DFT results

crystal  space group  method  result
tetragonal RbIn$_{2}$ClBr$_{2}$  I4/mmm  r²SCAN  D$_{calc}$ 3.885 g/cm³; average nearest-neighbor distance ⟨d$_{NN}$⟩ 3.270 Å; a-axis length 4.674 Å; unit cell dimension c 19.97 Å; Rb-site bond length averaged over the 6 nearest neighbours 3.353 Å
orthorhombic Mn$_{4}$Fe$_{2}$SiGe$_{5}$  Immm  r²SCAN  D$_{calc}$ 6.813 g/cm³; average nearest-neighbor distance ⟨d$_{NN}$⟩ 2.473 Å; a-axis length 5.023 Å; unit cell dimension b 8.210 Å; unit cell dimension c 8.542 Å; average distance from Ge to its 6 nearest neighbors 2.506 Å
orthorhombic Cd$_{2}$SeS  Cmmm  r²SCAN  D$_{calc}$ 4.903 g/cm³; average nearest-neighbor distance ⟨d$_{NN}$⟩ 2.564 Å; a-axis length 10.14 Å; unit cell dimension b 10.48 Å; unit cell dimension c 4.281 Å; average distance from S to its 4 nearest neighbors 2.556 Å
rhombohedral Pb$_{6}$HgS$_{6}$Se  R3m  HSE  D$_{calc}$ 5.928 g/cm³; average nearest-neighbor distance ⟨d$_{NN}$⟩ 2.722 Å; a-axis length 4.151 Å; unit cell dimension c 96.60 Å; Pb-site bond length averaged over the 4 nearest neighbours 2.920 Å